Calculated properties

When SnPtTe4 [C2/m, no. 12] is calculated with MS2 (remark: doubtful: it includes the strain energy of another functional's geometry), the formation enthalpy is -0.29 eV/atom. We ran DFT-r2SCAN on Nb2Pd3Pt3 [Pmmm] and found that its formation enthalpy is -0.60 eV/atom. When Ag6Cu [R-3, no. 148] is calculated with DFT (LDA) (remark: doubtful: it includes the strain energy of another functional's geometry), the formation enthalpy is 0.08 eV/atom. We ran PET-OMat-S (machine-learned potential) on K2Cu2CrTe4 [C2/m] and found that its formation enthalpy is -0.48 eV/atom. We ran DFT-HSE06 on SrCo2NiF8 [P2/m, no. 10] (remark: not the ground state; doubtful: it includes the strain energy of another functional's geometry) and found that its formation enthalpy is -2.85 eV/atom. We ran DFT-r2SCAN on Hg3BeS4 [Amm2, no. 38] and found that its formation enthalpy is -0.36 eV/atom. When CO2-III [Cmce] is calculated with r2SCAN+D3(BJ)-ATM, the formation enthalpy is -1.40 eV/atom. When TaV2 [Cmmm, no. 65] is calculated with DFT-PBEsol, the formation enthalpy is 0.04 eV/atom. We ran PET-OMat-S (machine-learned potential) on RbIrS2 [P6_3/mmc, no. 194] and found that its formation enthalpy is -0.66 eV/atom. We ran DFT-PBEsol on KGaSiS4 [C2] and found that its formation enthalpy is -0.85 eV/atom. When PbSb2O6 [P-31m] is calculated with DFT-PBEsol, the formation enthalpy is -1.52 eV/atom. We ran DFT (LDA) on LuScRh2Te2 [P-4m2] and found that its formation enthalpy is -1.12 eV/atom.